Calculated properties

## a-InGaZnO₄ cooled at a rate of 3 × 10¹² K/s, O atom (neighbours Zn at 1.88 Å (which has 3 O), In at 2.10 Å (5 O), In at 2.17 Å (4 O); 4.32 Å from the defect) at an O vacancy holding one H (charge 0; as H on metal; the missing O was bonded to 1 In, 1 Ga and 1 Zn; nearest metals Zn at 1.7 Å, In at 2.0 Å, Ga at 2.4 Å, Ga at 3.4 Å and Ga at 3.6 Å)
LAK on r²SCAN geometries results
remark: not checked against measurements; a learned potential made the glass; this form is never the stable one in HSE06
A_iso(¹⁷O): -76.0 MHz
smallest-magnitude ¹⁷O A-tensor principal component: -62.0 MHz
¹⁷O hyperfine tensor eigenvalue of second-largest magnitude: -62.0 MHz
principal value of A(¹⁷O) with the largest magnitude: -103 MHz